Task: estimate the HSEsol result for the AlCoNb(010) surface [#62] (7.7 Å film).
Answer: workfunction 4.7 eV

Task: estimate the r2SCAN+SOC result for the GaSn2Zr5(100) surface [#140] (11.1 Å film).
Answer: workfunction 4.1 eV

Task: estimate the r2SCAN result for the (10-10) surface of Hf4In2BN [P-3m1] (5.8 Å film).
Answer: workfunction 4.2 eV

Task: estimate the LDA result for a thin film exposing the (101) face of Sb3Ti5 (about 7 Å thick, with Zr for the outermost Ti).
Answer: workfunction 3.6 eV